DFT results

Crystal  Space group  Case  Theory  Remark  Result
TiB2  #191  Au diffusion by exchange with a vacancy, on Ti's site, paired with a vacancy of Ti  RPBE on r²SCAN geometries  not checked against measurements; an upper bound; activation energies built on it missed their lab check  migration energy in the (001) plane 5.00 eV; upper limit on the migration energy for diffusion in all three dimensions 8.37 eV; highest saddle-point energy for solute jumps, relative to the most stable solute–vacancy pair 0.69 eV
adlayer of Cp on Al/Cu-terminated θ-CuAl2(101)  -  1.88 nm² cell  r²SCAN+rVV10//rev-vdW-DF2  not checked against measurements; lies above a mixture of thinner and denser layers in rev-vdW-DF2  average formation energy per adsorbate at a coverage of 2.7 nm⁻², relative to gas-phase CH4 and H2 5.98 eV
layered hexagonal (held flat) AlN with Ca on 16.7% of the cation sites and Zr on 16.7% of the cation sites  -  clamped to the wurtzite phase's (0001) plane at +3% biaxial strain, one quasi-random Al32Ca8Zr8N48 cell  DFT (LDA)  not checked against measurements  total energy difference with respect to the wurtzite-phase film 107.3 meV per formula unit
C diffusion along the Σ27 (115)[1-10] symmetric tilt grain boundary in fcc Cu  -  -  DFT (r2SCAN)  this method missed its lab check  energy difference between substitutional C and the most stable state of C there 0.77 eV; energy of interstitial C above the most favourable C configuration there 0.00 eV
zinc-blende GaP  F-43m  Cl on P's site, net spin 1 μB at charge +1 and 0 μB at charge 0  HSE06 + one-dimensional multiphonon theory  one charge is never the lowest (negative U); one vibration describes it poorly; from an extrapolated curve; such values missed their lab check badly, and real capture can be far faster  hole capture cross-section σ_p at 300 K via direct multiphonon emission, defect charge q = 0 before capture 9.9e-15 cm²; hole capture cross-section σ_p at 150 K via direct multiphonon emission, defect charge q = 0 before capture 1.6e-14 cm²; hole capture cross-section σ_p at 450 K via direct multiphonon emission, defect charge q = 0 before capture 7e-15 cm²; nonradiative hole capture coefficient at 300 K, direct multiphonon emission, for a centre initially in charge state 0 1.4e-07 cm³/s; E_a(σ_p) near 300 K, q = 0 before capture -0.02 eV
ZB InP  -  substitutional Mn on the In site (Mn_In), net spin 4 μB at charge 0 and 5 μB at charge -1  hybrid DFT (HSE06)  depends on the cell's size; such values missed their lab check  luminescence band width at 0 K for capture of an electron by the defect with charge 0 0.10 eV
Ge(100)-2×1 saturated with one OH and one H per dimer (OH groups aligned on one side of the row)  -  band of the Ge-O stretch of O bonded to Ge and Mo (mixed with the Mo-O stretch of O bonded to Ge and Mo; one mode per cell) at the reacting site after the step O-H* + MoO2Cl2 → O-MoO2Cl* + HCl, 1.3 nm² cell  rev-vdW-DF2  the product may have lower forms  bond length averaged over the stretching bonds 1.858 Å
amorphous In-Ga oxide (In:Ga = 1:2)  -  O atom (bonded to 3 Ga at 1.86 to 1.89 Å), defect-free, quenched sample 4  DFT (r2SCAN)  such values missed their lab check; a learned potential made the glass  ¹⁷O NMR quadrupolar coupling parameter C_Q 7.08 MHz; EFG tensor asymmetry 0.34